## Ag1 Ge1 Ti1, film with its surfaces parallel to the (10-10) planes, roughly 12 angstroms thick, using the ordered phase's crystallographic axes, outermost silver atoms replaced by palladium
DFT (r2SCAN) results
remark: doubtful
work function Φ: 3.8 eV

## C1 Si3 (R3m, rhombohedral), (11-20) surface, 8.3-Å-thick slab
WC results
work function Φ: 4.6 eV